Simulation summary

Compound; Functional; Result
sample 14 of silicon contacted by amorphous Ti₀.₅₀Si₀.₅₀ with the Si atom at site 1 of plane 1 (adjacent to 2 Ti and 4 Si) replaced by Se; PET-MAD (a learned potential, unrelaxed); bulk-to-site segregation energy -0.447 eV
atomic oxygen on the W monolayer supported on Os(0001); PET-MAD (a learned potential); "energy of adsorption of oxygen at 1/4 ML surface coverage -5.35 eV; differential O adsorption energy from 1/4 to 1/2 ML -5.33 eV; oxygen adsorption energy for the coverage step from 1/2 to 1 ML -4.90 eV; frequency of the oxygen vibration normal to the surface at 1/4 ML coverage 550 cm-1"